## BaNa2SiO4 (space group P213)
hybrid DFT (HSE06) results
calculated VBM–CBM gap: 5.80 eV